Simulation summary

crystal & system & functional & remark & result \\
\hline
rutile TiO2 with 2 In for Ti and 1 O vacancy in 16 formula units & lowest arrangement found, stress-free, space group P1, the ideal rutile cell's axes a ≤ b, single domain at 0 K and fixed strain & GGA-PBEsol & the same calculation in r2SCAN+rVV10 missed its lab check; the rutile cell can't hold a distortion that may lower it; undoped rutile TiO2 comes out much too soft & Tr(ε_static)/3 93.8; static dielectric tensor component ε_aa 60.1; static dielectric tensor component ε_bb 58.3; static permittivity ε_c 163 \\
the reaction Ni(Me-amd)2* → Ni(Me-amd)* + Me-amd* on Ni/Si-terminated NiSi(111) precovered with 1.3 Me-amd per nm² & 1.54 nm² cell, Me-amd: N,N'-dimethylacetamidinate & rev-vdW-DF2 & this method missed its lab check on clean surfaces' barriers; the surface itself rearranges & activation energy (E_a) relative to the adsorbed reactant state 0.54 eV; saddle-point energy with respect to the gaseous reactant -3.68 eV; ΔE_a,app (covered − clean), with gas-phase reference states 0.99 eV \\
a-In-Zn-O (cation ratio In:Zn = 1:3) & O atom (of a hydroxyl; neighbours Zn at 2.04 Å (which has 4 O), Zn at 2.05 Å (4 O), In at 2.21 Å (6 O); H at 1.005 Å; 1.01 Å from the defect) at interstitial H (charge +1; as a hydroxyl; nearest metals Zn at 2.3 Å, Zn at 2.4 Å, In at 2.7 Å, Zn at 2.9 Å and Zn at 3.2 Å) & r2SCAN with a full core hole & such values missed their lab check; a learned potential made the glass; includes a lasting rearrangement of the glass & O K-edge absorption onset shift relative to the same atom without the defect 1.61 eV; centre-of-gravity shift of the O K-edge absorption spectrum with respect to the same atom in the defect-free cell 1.27 eV \\
anatase-type TiO2 with 2 substitutional W and 1 vacancy, all on the Ti sublattice, per 16-formula-unit cell & relaxed to zero stress, lowest-energy configuration sampled, SG C2, axes as in ideal anatase, a ≤ b & GGA-PBEsol & the same calculation in PBEsol on the r2SCAN+rVV10 structure missed its lab check & electronic dielectric constant along a 6.51; optical dielectric constant along the b axis 6.51; ε_∞ along c 5.91 \\